DFT results

orthorhombic Ti3Ru2Al3 in Pmm2, -0.8% uniaxial deformation along [100] | PBEsol | net moment: 0.01 μB/atom
TiTa8AlC6 in P-6m2 | PBE | net moment: 0.03 μB/atom
monoclinic Nb2WMoO8 in C2/m | PBE | net moment: 0.07 μB/atom
rhombohedral Sr3MnRuO6 in R-3c | r2SCAN | net moment: 0.27 μB/atom
monoclinic AlBiFe2O6 in C2/m, using the ScBiFe2O6 cell parameters | PBEsol | net moment: 0.30 μB/atom
K2Cr9O19 in C2/m | PBE+U | net moment: 0.60 μB/atom
MnPd in P63/mmc | PBEsol (remark: not the ground state) | net moment: 2.12 μB/atom
rhombohedral Y3VCo8 in R3m | PBE | net moment: 0.51 μB/atom
MoFeB2 in Pmc21, +2% biaxial strain in the (100) plane | PBE | net moment: 0.37 μB/atom
hexagonal Co5Cu3 in P-6m2, under biaxial strain of -1.2% in the (0001) plane | AM05 | net moment: 1.01 μB/atom
tetragonal Pb2FeHgO4 in P4/mmm | PBEsol+U | net moment: 0.50 μB/atom
hexagonal VWS2Se2 in P-6m2 | PBE | net moment: 0.15 μB/atom
trigonal Hf3NbFe8 in P3m1, +1.6% uniaxial deformation along [0001] | LAK | net moment: 1.31 μB/atom
cubic Fe7Co in Im-3m, uniaxial ε_[110] = -3%, ε_⊥ = 0 | PBE | net moment: 2.24 μB/atom
tetragonal RbCuAlN2 in P-4m2 | PBEsol | net moment: 0.07 μB/atom
Cr3Fe3Ga2 in Amm2 | PBEsol | net moment: 0.69 μB/atom